[r2SCAN+rVV10] MgPu₂I₆ (space group C2/m, monoclinic): saturation magnetisation μ_0M_s = 0.41 T
[DFT (r2SCAN)] VPt₉Sn₂ (space group P4/mmm, tetragonal): saturation magnetisation μ_0M_s = 0.080 T, spin polarization P at the Fermi energy = 23 %
[DFT (r2SCAN)] Zr3NbMn8 (space group Cm): saturation magnetisation μ_0M_s = 0.30 T, spin polarization P at the Fermi energy = 37 %
[DFT (r2SCAN)] TaV5Cr6 (space group Cmmm): saturation magnetisation μ_0M_s = 0.32 T, spin polarization P at the Fermi energy = -71 %
[r2SCAN+rVV10] C₇H₁₄CuN₄S₂ (space group P2₁, monoclinic): saturation magnetisation μ_0M_s = 0.043 T
[DFT (r2SCAN)] Zr3Cu5Al6 (space group Pmmn): saturation magnetisation μ_0M_s = 0.030 T, spin polarization P at the Fermi energy = 14 %
[r2SCAN+rVV10] Tl3Sr2NpSe6 (space group C2/m): saturation magnetisation μ_0M_s = 0.063 T
[DFT (r2SCAN)] Mg₂HfNi₉ (space group R3̄m, rhombohedral): saturation magnetisation μ_0M_s = 0.21 T, spin polarization P at the Fermi energy = -48 %
[DFT (r2SCAN)] CuCdCr₄S₈ (space group F4̄3m, cubic): saturation magnetisation μ_0M_s = 0.50 T, spin polarization P at the Fermi energy = 95 %
[DFT (r2SCAN)] TiFeNiIr (space group Pmmm): saturation magnetisation μ_0M_s = 0.60 T, spin polarization P at the Fermi energy = -60 %
[r2SCAN+rVV10] K₃CeAc₂S₆ (space group C2/m, monoclinic): saturation magnetisation μ_0M_s = 0.033 T
[r2SCAN+U] CrUO₄ (space group Pbcn, orthorhombic): saturation magnetisation μ_0M_s = 0.63 T